{"compound": "ThCr2Si2-type Co₂LaP₂", "method": "DFT-r2SCAN", "incompressibility [GPa]": 123}
{"compound": "MoFeO₄Cl", "space_group": "P4/nmm", "method": "r²SCAN+U+rVV10", "ρ [g/cm^3]": 3.69, "energy relative to the most stable decomposition products [meV atom⁻¹]": 11}
{"compound": "SnInSc (116) surface", "space_group": "I4₁/amd", "method": "DFT-r2SCAN", "molecular CO₂ adsorption energy (DFT, r2SCAN) [eV]": -1.74}
{"compound": "dehydroxylated pyrophyllite (Al2Si4O11)", "space_group": "P-1", "system": "N on O's site", "method": "r²SCAN+rVV10, against HSE06's band edges", "donor CTL below the CB minimum [eV]": 5.68, "acceptor charge transition level referenced to the VBM [eV]": 2.34, "depth ΔE of the deepest defect level from the closer of E_c and E_v [eV]": 2.34}
{"compound": "Mo₂NbTi₂", "space_group": "R3̄m", "method": "DFT-r2SCAN", "remark": "the magnetic order is undecided", "maximum local magnetic moment [Bohr magnetons]": 0.13, "saturation magnetization [T]": 0.04, "unsigned degree of spin polarisation at E_F [%]": 2, "energy advantage of parallel spin alignment over the best alternative arrangement [meV per magnetic atom]": 1}
{"compound": "Co11AuGa24", "space_group": "I4/mmm", "method": "DFT-r2SCAN", "remark": "the magnetic order is undecided", "maximum local magnetic moment [Bohr magnetons]": 0.37, "saturation magnetization [T]": 0.01, "unsigned degree of spin polarisation at E_F [%]": 4}
{"compound": "CeFeB4", "space_group": "Pbam", "method": "DFT-r2SCAN", "ρ [g/cm^3]": 6.55, "energy relative to the most stable decomposition products [meV atom⁻¹]": 47, "atomization energy per atom [eV/atom]": 6.07, "electronic DOS g(E_F) [per eV per atom]": 0.48}
{"compound": "Nb₃Te₄S₂", "space_group": "C2/m", "method": "r²SCAN+D4", "ρ [g/cm^3]": 6.27, "energy relative to the most stable decomposition products [meV atom⁻¹]": 57, "electronic DOS g(E_F) [per eV per atom]": 0.32}
{"compound": "NbNiSi", "space_group": "Pnma", "system": "(013) surface, no spin", "method": "r²SCAN+rVV10", "WF [eV]": 4.47}
{"compound": "NbS₃-HP", "space_group": "P2₁/m", "method": "rev-vdW-DF2", "ΔE_f [eV/atom]": -0.92}
{"compound": "La2W3O12", "space_group": "Pbcn", "method": "DFT-r2SCAN", "ρ [g/cm^3]": 4.15, "energy relative to the most stable decomposition products [meV atom⁻¹]": 49, "atomization energy per atom [eV/atom]": 6.69, "measured": "La2W3O12 (C2/c): density 6570 kg/m³"}
{"compound": "ordered TiGe₀.₅Si₁.₅", "space_group": "Pmmn", "system": "dilute Bi impurity", "method": "DFT-r2SCAN", "solution energy of Bi relative to its pure element [eV]": 2.57, "solution energy of Bi referenced to its chemical potential at saturation [eV]": 2.57, "ΔV per Bi atom [Å3]": 12.5}
{"compound": "FeUB₄ (041) surface", "space_group": "Pbam", "method": "r²SCAN+rVV10", "surface formation energy [J/m²]": 2.75}
{"compound": "MoGa₇Si₈O₂₈", "space_group": "P1", "method": "DFT-r2SCAN", "shear modulus μ [GPa]": 68, "E-modulus [GPa]": 174}
{"compound": "CdAg₂SiTe₃S", "space_group": "Cm", "method": "DFT-HSE06", "calculated band gap E_g [eV]": 1.13}
{"compound": "ZrNiAl", "space_group": "P-62m", "system": "(11-21) surface", "method": "DFT-r2SCAN", "remark": "on the NiAl side of (11−21), next to Ni and Zr", "E_ads(dissociated H₂, adjacent fragments, r2SCAN) [eV]": -1.73}
{"compound": "triclinic CaSi₂O₅", "system": "silver in an interstitial position", "method": "r²SCAN, against HSE06's band edges", "donor CTL below the CB minimum [eV]": 1.87, "acceptor charge transition level referenced to the VBM [eV]": 5.07, "depth ΔE of the deepest defect level from the closer of E_c and E_v [eV]": 1.87}
{"compound": "MgNi₈Co₃P₈O₃₂", "space_group": "P1", "method": "r²SCAN+U", "ρ [g/cm^3]": 4.21, "energy relative to the most stable decomposition products [meV atom⁻¹]": 3}
{"compound": "Ba₅OS₄", "space_group": "I4", "method": "DFT-r2SCAN", "shear modulus μ [GPa]": 25, "E-modulus [GPa]": 63}
{"compound": "NiSmP (101̄4) surface", "space_group": "P6₃/mmc", "system": "NM calculation", "method": "DFT-r2SCAN", "surface formation energy [J/m²]": 1.34}
{"compound": "SnGa₂ZnP₄", "space_group": "I4̄2m", "method": "G0W0 with spin-orbit coupling", "calculated band gap E_g [eV]": 2.14}
{"compound": "CaGeB₂O₆", "space_group": "R3̄", "method": "DFT-r2SCAN", "incompressibility [GPa]": 143}
{"compound": "SnTa₂", "space_group": "I4/mmm", "method": "DFT-r2SCAN", "calculated band gap E_g [eV]": 0.00}
{"compound": "As₂Te₂Se", "space_group": "R3̄m", "method": "r²SCAN+rVV10", "volume per atom [Å^3/atom]": 26.7}